Computed values

Task: estimate the HSE06 hybrid DFT result for Hg2SnGeSb4 (I-4).
Answer: V/N 33.1 Å³ per atom

Task: estimate the rVV10+SOC result for trigonal MgTlBiCl6 (magnesium thallium bismuth chloride) (P312) (remark: doubtful: it relaxed to a cell whose proportions differ from the given one's by over 8%).
Answer: B0 21 GPa

Q: What does HSE06 hybrid DFT give for Zn2SnSiN4 (I-4)?
A: The theoretical energy band gap is 2.78 eV.

Q: What does DFT-LDA give for monoclinic ScSbSe3 (P21/m) (uniaxially strained by +1% along [100])?
A: The total energy per atom referenced to zero strain is 0.606 meV per atom and the applied uniaxial stress (σ > 0 for tension) is 0.776 GPa.

Q: What does PET-OMAD-S (machine-learned potential) give for Mg3BeO4 (Cm) (remark: doubtful: the cell and its end members may not have kept one structure)?
A: The BeO–MgO mixing energy (P63mc endmembers as reference) is 104.4 meV per atom.

Q: What does SevenNet-l3i5 (machine-learned potential) give for NbRh (P4/mmm) (-0.8% biaxial strain in the (100) plane)?
A: The lowest zone-center optical phonon frequency (negative if imaginary) is 84.23 cm^-1.

Task: estimate the HSE12s result for tetragonal Y4P3Se (I4/mmm).
Answer: theoretical energy band gap 0.00 eV

Q: What does DFT (PBEsol) give for cubic Ra2LaMoO6 (radium lanthanum molybdenum oxide) (Fm-3m)?
A: The ΔHf is -2.75 eV per atom.

Task: estimate the HSE06 hybrid DFT result for KCaI2Br (Cmcm).
Answer: ΔHf -1.93 eV per atom

Task: estimate the DFT-LDA result for rhombohedral Cd4ZnSe5 (cadmium zinc selenide) (R-3m) (at the lattice parameters of Mg4ZnSe5).
Answer: DOS within ~0.2 eV of EF 0.301 states/eV per atom

Task: estimate the mBEEF result for cubic intermetallic ZrIrLiAl (F-43m).
Answer: V/N 15.3 Å³ per atom

Q: What does HSEsol give for tetragonal ScZrTi2P2 (scandium zirconium titanium phosphide) (I4mm)?
A: The theoretical energy band gap is 0.00 eV.

Q: What does DFT-LDA give for cubic Li3TaTe4 (lithium tantalum telluride) (P-43m)?
A: The theoretical energy band gap is 1.73 eV.

Task: estimate the DFT-LDA result for cubic intermetallic Cu2In (Fd-3m).
Answer: DOS within ~0.2 eV of EF 0.243 states/eV per atom

Q: What does HSE06 hybrid DFT give for orthorhombic Zr4CN (Cmmm) (-2% isotropic strain within the (010) plane) (remark: without LO-TO splitting)?
A: The top zone-centre optical mode is 630 cm^-1.

Task: estimate the DFT (PBEsol) result for orthorhombic InGa3Al2Sb6 (indium gallium aluminum antimonide) (Pmm2).
Answer: B0 51 GPa

Task: estimate the HSE12 result for B19 TiPd (Pmma) (+2.4% biaxial strain in the (100) plane).
Answer: DOS within ~0.2 eV of EF 0.660 states/eV per atom, mean magnitude of the group velocity on the Fermi surface 3.942 10⁵ m/s, total energy per atom referenced to zero strain 12.26 meV per atom and mean in-plane stress σ∥ (positive = tensile) 5.054 GPa

Q: What does r2SCAN meta-GGA give for Hf2CSn MAX phase (P63/mmc) (+6.75% shear strain between [1-100] and [0001])?
A: The average distance from each atom to its closest neighbor is 2.433 Å, the shortest Hf nearest-neighbour distance is 2.253 Å and the maximum distance from Hf to its first-shell neighbors is 2.302 Å.

Task: estimate the DFT (PBEsol) result for tetragonal intermetallic Sc3Mn2Pd (P4/mmm).
Answer: B0 87 GPa

Q: What does HSE06 hybrid DFT give for trigonal ZnSe (zinc selenide) (P3m1) (+2% isotropic strain within the (0001) plane)?
A: The theoretical minimum direct band gap is 2.247 eV.
When unstrained ZnSe (F-43m) is measured, the band gap is 2.7 eV (bulk).

Task: estimate the rVV10 result for Y2In2Se5S (Cm) (-1.5% uniaxial strain along [001]).
Answer: V/N 28.8 Å³ per atom

Task: estimate the r2SCAN meta-GGA result for rhombohedral Y2TeS (R3m).
Answer: V/N 25.0 Å³ per atom

Q: What does DFT-LDA give for cubic Hf3P4 (hafnium phosphide) (I-43d)?
A: The theoretical energy band gap is 0.00 eV.

Task: estimate the r2SCAN meta-GGA result for tetragonal intermetallic TaCo2Ni (P4/mmm) (at the lattice parameters of TaRh2Ni).
Answer: DOS within ~0.2 eV of EF 0.343 states/eV per atom, mean magnitude of the group velocity on the Fermi surface 3.185 10⁵ m/s, degree of spin polarisation around EF -66.88 % and max. atomic spin moment ms 0.862 μ_B

Task: estimate the rSCAN result for tetragonal intermetallic TaRh2Ru (P4/mmm) (remark: doubtful: it includes the strain energy of another functional's geometry).
Answer: ΔHf -0.49 eV per atom

Q: What does PET-OMAD-S (machine-learned potential) give for BaAl4 (I4/mmm) (remark: without LO-TO splitting)?
A: The top zone-centre optical mode is 324 cm^-1.

Q: What does GFN1-xTB (tight binding) give for 1T-NbSe2 (sheared by +1.8% between the [11-20] and [0001] axes) (remark: without LO-TO splitting)?
A: The top zone-centre optical mode is 273 cm^-1.

Task: estimate the DFT (PBEsol) result for rhombohedral Cd2HgZnS4 (cadmium mercury zinc sulfide) (R3m).
Answer: V/N 23.4 Å³ per atom

Task: estimate the LAK result for cubic NaRa2O6Br (Fm-3m) (-1% isotropic strain within the (001) plane).
Answer: theoretical minimum direct band gap 1.330 eV

Q: What does SevenNet-0 (machine-learned potential) give for tetragonal As2O2Se (I4/mmm)?
A: The C44 is 18.86 GPa and the polycrystalline Poisson's ratio ν (Hill average) is 0.350.

Task: estimate the r2SCAN meta-GGA result for MgZn3S4 (Amm2).
Answer: lowest zone-center optical phonon frequency (negative if imaginary) 69.39 cm^-1, average high-frequency dielectric constant 4.981 and polarization-averaged long-wavelength refractive index 2.232

Task: estimate the EAM (force field) result for orthorhombic intermetallic Au3Ag4 (Immm).
Answer: B0 129 GPa